First-principles data

[r2SCAN+rVV10] low-cristobalite SiO2(101) carrying 4.9 single (Q³) SiOH groups per 100 Å², reaction O-Ta(NtBu)(NMe2)2* + NH3 → O-Ta(NtBu)(NH2)(NMe2)* + HNMe2 (co-reactant's ligand exchange; following O-H* + Ta(NtBu)(NMe2)3 → O-Ta(NtBu)(NMe2)2* + HNMe2; the grafted Ta is bonded to one O of the surface), 1.63 nm² cell: highest occupied level of the slab relative to the vacuum level after the reaction and removal of any gaseous product = -5.74 eV, vacuum-aligned lowest empty level of the slab after reaction and purge of any gaseous product = -1.09 eV, outward dipole of the supercell after the reaction and removal of any gaseous by-product, minus that of the pre-reaction surface = 0.04 e Å